First-principles data

AlCsTe$_2$ [No. 140]; HSE06; calculated direct band gap: 2.96 eV